1. Mo9Nb3S6As2Se16 [P321], intermediate defect pair: HSE06+D3(BJ) electronic DOS in a window of about ±0.4 eV centered on the Fermi energy 0.320 states/eV per atom
2. GaCuMg6O8 [P4/mmm], neutral Ga-on-Mg antisite (Ga_Mg) (site 2 of 3), periodic cell with 32 atoms: SG4 electronic DOS in a window of about ±0.4 eV centered on the Fermi energy 0.082 states/eV per atom
3. ZnAu3Ba4 [Pmm2]: HSE06 electronic DOS in a window of about ±0.4 eV centered on the Fermi energy 0.641 states/eV per atom
4. Pd3Ti2 [C2/m]: r²SCAN electronic DOS in a window of about ±0.4 eV centered on the Fermi energy 0.771 states/eV per atom
5. Al3Ga3N4As2 [P3m1], neutral missing As atom (v_As) (next to 3 Al and 1 Ga), periodic cell with 36 atoms: r2SCAN+SOC electronic DOS in a window of about ±0.4 eV centered on the Fermi energy 0.100 states/eV per atom
6. Cu4La2CaSi4 [Immm]: LDA electronic DOS in a window of about ±0.4 eV centered on the Fermi energy 0.436 states/eV per atom
7. Co3IrSi2 [Pmc2_1], neutral missing Si atom (v_Si) (10-fold site), periodic cell with 24 atoms: r2SCAN+rVV10 electronic DOS in a window of about ±0.4 eV centered on the Fermi energy 0.623 states/eV per atom, spin polarization P close to the Fermi level -41.34 %, net magnetic moment of the simulation cell (spin only) 14.52 μ_B, largest local magnetic moment (spin contribution) 1.631 μ_B
8. Pt4Cr [C2/m]: r²SCAN electronic DOS in a window of about ±0.4 eV centered on the Fermi energy 1.117 states/eV per atom, largest local magnetic moment (spin contribution) 3.158 μ_B
9. ZnAg2Sr [R3m], neutral missing Zn atom (v_Zn), periodic cell with 32 atoms: HISS electronic DOS in a window of about ±0.4 eV centered on the Fermi energy 0.383 states/eV per atom
10. Pt2Ag3 [P2/m]: HSE06 electronic DOS in a window of about ±0.4 eV centered on the Fermi energy 0.335 states/eV per atom
11. MoTaN [Cm], C incorporated on the N sublattice (C_N), 1 in every 12 substituted: BEEF-vdW electronic DOS in a window of about ±0.4 eV centered on the Fermi energy 0.591 states/eV per atom
12. Ba2SrCa [P4mm]: HSE06 electronic DOS in a window of about ±0.4 eV centered on the Fermi energy 1.093 states/eV per atom
13. InPt2Mg [P4/mmm]: r²SCAN electronic DOS in a window of about ±0.4 eV centered on the Fermi energy 0.280 states/eV per atom
14. AlB2-type scandium diboride, Ru incorporated on the Sc sublattice (Ru_Sc), 1 in every 8 substituted: GGA-PBEsol electronic DOS in a window of about ±0.4 eV centered on the Fermi energy 0.218 states/eV per atom
15. AlAu [P6_3/mcm]: r²SCAN electronic DOS in a window of about ±0.4 eV centered on the Fermi energy 0.193 states/eV per atom
16. Al6CrTi [P4/mmm], neutral Al-on-Ti antisite (Al_Ti), periodic cell with 32 atoms: HSE06 electronic DOS in a window of about ±0.4 eV centered on the Fermi energy 0.288 states/eV per atom, spin polarization P close to the Fermi level -14.16 %, net magnetic moment of the simulation cell (spin only) 9.563 μ_B, largest local magnetic moment (spin contribution) 3.157 μ_B
17. zirconium monoxide [C2/m]: GGA-PBEsol (remark: doubtful: the average over energy may be far from the value at the Fermi level itself, and can even change the other way) electronic DOS in a window of about ±0.4 eV centered on the Fermi energy 0.390 states/eV per atom
18. Rh3Y2Si [R-3m], neutral Si-on-Rh antisite (Si_Rh), periodic cell with 24 atoms: GGA-PBEsol electronic DOS in a window of about ±0.4 eV centered on the Fermi energy 0.515 states/eV per atom
19. Sn2AuPd3Sb6 [R-3], neutral Sb-on-Sn antisite (Sb_Sn), periodic cell with 24 atoms: MS0 electronic DOS in a window of about ±0.4 eV centered on the Fermi energy 0.399 states/eV per atom
20. Sc6P2As3Sb [C2/m], Sn incorporated on the P sublattice (Sn_P), 1 in every 6 substituted: HSE06 electronic DOS in a window of about ±0.4 eV centered on the Fermi energy 0.157 states/eV per atom
21. Co6Fe5Mn [Immm]: r²SCAN electronic DOS in a window of about ±0.4 eV centered on the Fermi energy 0.261 states/eV per atom, spin polarization P close to the Fermi level 4.72 %, largest local magnetic moment (spin contribution) 3.446 μ_B
22. Ti6Co7Al16 [Fm-3m], Fe substituting for Co (site 1 of 2), 1 in 7: GGA-PBEsol electronic DOS in a window of about ±0.4 eV centered on the Fermi energy 0.816 states/eV per atom, spin polarization P close to the Fermi level -0.60 %, net magnetic moment of the simulation cell (spin only) 0.279 μ_B, largest local magnetic moment (spin contribution) 0.064 μ_B
23. AlNaSi [P4/nmm], Ga incorporated on the Si sublattice (Ga_Si), 1 in every 8 substituted: GGA-PBEsol electronic DOS in a window of about ±0.4 eV centered on the Fermi energy 0.176 states/eV per atom
24. Pt4Rh7Ru [P-3m1]: GGA-PBEsol electronic DOS in a window of about ±0.4 eV centered on the Fermi energy 1.419 states/eV per atom, G_Hill 141.6 GPa, Young's modulus E in the Hill approximation 366.5 GPa, elastic constant C11 509.0 GPa, elastic constant C12 207.1 GPa, elastic constant C13 177.3 GPa
25. NbSr6O8 [Fm-3m], neutral missing O atom (v_O) (6-fold site), periodic cell with 30 atoms: GGA-PBEsol electronic DOS in a window of about ±0.4 eV centered on the Fermi energy 0.365 states/eV per atom
26. CuAu2Pd5 [Pbam], neutral missing Pd atom (v_Pd) (site 1 of 3), periodic cell with 32 atoms: HSE06 electronic DOS in a window of about ±0.4 eV centered on the Fermi energy 0.609 states/eV per atom
27. AlZn8Mg3 [R3m]: HSE06 electronic DOS in a window of about ±0.4 eV centered on the Fermi energy 0.265 states/eV per atom
28. Ba4C4BrCl [C2]: SCAN (remark: doubtful: the average over energy may be far from the value at the Fermi level itself, and can even change the other way) electronic DOS in a window of about ±0.4 eV centered on the Fermi energy 0.364 states/eV per atom
29. WHfSi [Pnma], Co incorporated on the Si sublattice (Co_Si), 1 in every 8 substituted: r²SCAN electronic DOS in a window of about ±0.4 eV centered on the Fermi energy 0.438 states/eV per atom
30. ScHfMo4 [F-43m]: HSE06 electronic DOS in a window of about ±0.4 eV centered on the Fermi energy 0.683 states/eV per atom
31. Ti2AlC MAX phase [P63/mmc], Ag substituting for Al, 1 in 8: r²SCAN electronic DOS in a window of about ±0.4 eV centered on the Fermi energy 0.455 states/eV per atom
32. Pd5RuNb2 [Pbam], neutral missing Ru atom (v_Ru), periodic cell with 32 atoms: OFR2 electronic DOS in a window of about ±0.4 eV centered on the Fermi energy 0.757 states/eV per atom